DFT results

an O vacancy with added H near the interface of amorphous SiO2 on β-Ga2O3(-201), 1.0 Å into the β-Ga2O3 from interface 1
functional: HSE06
remark: one site in one model; one charge is only metastable; the passivant doesn't stay bonded at the defect; an unsure charge correction; its depth differs with its charge; this method missed its lab check
ε(+3/+2) above the β-Ga2O3 valence band maximum: 4.40 eV

N on O's site with added H near the interface of amorphous Al2O3 on β-Ga2O3(-201), 1.1 Å on the β-Ga2O3 side of interface 1
functional: r²SCAN
remark: one site in one model; a metastable level in HSE06; the passivant doesn't stay bonded at the defect; includes a wider rearrangement of the stack; its depth differs with its charge; the same calculation in HSE06 missed its lab check
ε(+2/+1) above the β-Ga2O3 valence band maximum: 0.98 eV